hexagonal BeO(10-10) on top of orthorhombic AlInN2(110) [wurtzite (10-10)]
functional: r2SCAN+rVV10
work of separation: 1.01 J/m²
minimum distance across the interface d_min: 1.74 Å
interfacial dipole: -0.315 eV

interface of Al0.75Ga0.25As0.1875P0.8125 with Al0.0625Ga0.9375As0.375P0.625, coherently strained to (001)-oriented Al0.875Ga0.125P
functional: HSE06 + SOC
ΔEc (Al0.0625Ga0.9375As0.375P0.625 relative to Al0.75Ga0.25As0.1875P0.8125): 0.419 eV
ΔEv (Al0.75Ga0.25As0.1875P0.8125 relative to Al0.0625Ga0.9375As0.375P0.625): -0.544 eV
theoretical band gap Eg of Al0.75Ga0.25As0.1875P0.8125: 2.08 eV
theoretical band gap Eg of Al0.0625Ga0.9375As0.375P0.625: 1.95 eV

hexagonal MoTe2(0001) on a monoclinic Nb2O5(001) substrate
functional: r2SCAN+rVV10 with HSE06 band edges
ΔEv (MoTe2 relative to Nb2O5): 3.37 eV
ΔEc (MoTe2 relative to Nb2O5): 0.469 eV

hexagonal WC(10-10) on top of tetragonal FeF2(001)
functional: r2SCAN+rVV10
minimum distance across the interface d_min: 1.96 Å
interfacial dipole: 1.67 eV

monolayer PtSe2 stacked on monolayer Mo0.25W0.75S2
functional: r2SCAN+rVV10
interface binding energy: 15.9 meV/Å^2
interlayer spacing: 3.42 Å
interfacial dipole: -0.0210 eV

interface of GaP with AlGaP (Al fraction 0.375), coherently strained to (001)-oriented Al0.375Ga0.625P
functional: HSE06 + SOC
ΔEc (Al0.375Ga0.625P relative to GaP): -0.188 eV
ΔEv (GaP relative to Al0.375Ga0.625P): 0.233 eV
theoretical band gap Eg of GaP: 2.19 eV
theoretical band gap Eg of Al0.375Ga0.625P: 2.24 eV

δ-Ni2Si(001) on top of cubic ScAl3(110)
functional: r2SCAN+rVV10
work of separation: 3.35 J/m²
minimum distance across the interface d_min: 2.35 Å
ΔΦ (Ni2Si relative to ScAl3): 1.30 eV

rhombohedral RbYS2(11-20) on a cubic Gd2O3(110) substrate
functional: r2SCAN+rVV10 with HSE06 band edges
remark: 4f levels left out
ΔEv (RbYS2 relative to Gd2O3): 1.07 eV
ΔEc (RbYS2 relative to Gd2O3): -1.11 eV

Pm-3m TlBr(110) on P63/mmc WSe2(0001)
functional: r2SCAN+rVV10 with HSE06 band edges
ΔEv (TlBr relative to WSe2): -0.611 eV
ΔEc (TlBr relative to WSe2): -0.176 eV

hexagonal GaS(0001) on a cubic Xe(100) substrate
functional: r2SCAN+rVV10 with HSE06 band edges
ΔEv (GaS relative to Xe): 1.96 eV
ΔEc (GaS relative to Xe): -2.74 eV

monolayer α-In2Se3 (octahedral In down)/Bi(0001)
functional: r2SCAN+rVV10
unrelaxed interfacial cleavage energy: 0.333 J/m²
interfacial spacing: 3.13 Å
WF of the contact: 4.22 eV
vacuum level shift on adding the 2D layer: -0.422 eV

interface of β-Ga2O3 with β-Al0.5In0.25Ga1.25O3, coherently strained to (010)-oriented β-AlGaO3
functional: a dielectric-dependent hybrid + SOC
ΔEc (β-Al0.5In0.25Ga1.25O3 relative to β-Ga2O3): 0.192 eV
theoretical band gap Eg of β-Ga2O3: 5.23 eV
theoretical band gap Eg of β-Al0.5In0.25Ga1.25O3: 5.25 eV

fcc Al(110) on top of orthorhombic Sr3As4(010)
functional: r2SCAN+rVV10
remark: this method failed a lab check: work of separation
work of separation: 0.810 J/m²

Fm-3m Ir(111) on P-3m1 CaMg2Sb2(0001)
functional: r2SCAN+rVV10
remark: this method failed a lab check: work of separation
work of separation: 2.08 J/m²

Fm-3m LiH(100) on Fd-3m Si(111), fit 2
functional: r2SCAN+rVV10
minimum distance across the interface d_min: 1.56 Å

monolayer MoTeS stacked on monolayer HfNI
functional: r2SCAN+rVV10 with HSE06 band edges
ΔEc (MoTeS relative to HfNI): -0.858 eV

tetragonal SrHCl(001) on top of tetragonal PdS(001)
functional: r2SCAN+rVV10
work of separation: 0.392 J/m²
minimum distance across the interface d_min: 2.54 Å
interfacial dipole: -0.627 eV

amorphous SiO2/HfO2 interface modified by an oxide layer of 75 at.% Pr and 25 at.% Be on a cation basis
functional: r²SCAN
remark: a learned potential made the glass
ΔVth: -0.541 V
additional thickness: 2.34 Å
formation energy per cation from the crystalline oxide: -0.292 eV

tetragonal NbAs(101) on top of orthorhombic NbB(010)
functional: r2SCAN+rVV10
work of separation: 4.00 J/m²
minimum distance across the interface d_min: 2.27 Å
ΔΦ (NbAs relative to NbB): 0.361 eV

CuZn(110) on Sc2O3(110) (bixbyite structure)
functional: r2SCAN+rVV10
interfacial separation: 2.17 Å

monazite-type CaSO4
functional: r2SCAN+rVV10
formation enthalpy: -2.44 eV/atom
measured: CaSO4 (Cmcm): formation enthalpy -1434.1 kJ/mol (298 K, insoluble form)

tetragonal BaAu2O4(110) contacted by fcc Au(111)
functional: r2SCAN+rVV10 with HSE06 band edges
remark: this method failed a lab check: a barrier's change between two metals on one substrate
electron Schottky barrier: 1.69 eV
hole Schottky barrier: 1.31 eV

interface of β-Al0.25In0.25Ga1.5O3 with β-Al0.75In0.5Ga0.75O3, coherently strained to (−201)-oriented β-Al0.75In0.5Ga0.75O3
functional: a dielectric-dependent hybrid + SOC
remark: this method failed a lab check: barrier for holes
ΔEv (β-Al0.25In0.25Ga1.5O3 relative to β-Al0.75In0.5Ga0.75O3): -0.104 eV

Rh(111) on PbF2(110) (fluorite structure)
functional: r2SCAN+rVV10 with HSE06 band edges
electron Schottky barrier: 2.75 eV

rhombohedral Sb2Te3(0001) on a monoclinic HfS3(001) substrate
functional: r2SCAN+rVV10 with HSE06 band edges
ΔEv (Sb2Te3 relative to HfS3): 1.63 eV
ΔEc (Sb2Te3 relative to HfS3): -0.0926 eV

Zr5Si3/CdZnTe2(110) metal-semiconductor junction
functional: r²SCAN
interface energy per unit area: 0.651 J/m²

cubic SrPd2(111) on top of tetragonal CuAlS2(103)
functional: r2SCAN+rVV10
minimum distance across the interface d_min: 2.30 Å
interfacial dipole: -2.72 eV

monolayer SnO/ZrN(100)
functional: r2SCAN+rVV10
unrelaxed interfacial cleavage energy: 0.799 J/m²
interfacial spacing: 3.04 Å
WF of the contact: 2.28 eV
vacuum level shift on adding the 2D layer: 0.981 eV

α-Al2O3
functional: r²SCAN
crystal density: 3.99 g/cc
formation energy with respect to competing phases: -313 meV atom⁻¹
atomization energy per atom: 6.45 eV/atom
measured: density 3.9 g/cm³ (corundum, sapphire), cohesive energy 6.342 eV per atom (hexagonal, 0 K)

fcc Rh(110) on top of fcc Au(100), coincidence cell 3
functional: r2SCAN+rVV10
work of separation: 3.25 J/m²
minimum distance across the interface d_min: 2.67 Å
ΔΦ (Rh relative to Au): -0.583 eV

(3 0 1)-oriented Hf2Ti3BN4 surface (C2/m)
functional: r²SCAN
surface formation energy: 1.51 J/m²

cubic Gd2O3(110) on top of fluorite CaF2(110)
functional: r2SCAN+rVV10
work of separation: 1.99 J/m²
minimum distance across the interface d_min: 2.21 Å
interfacial dipole: -0.0322 eV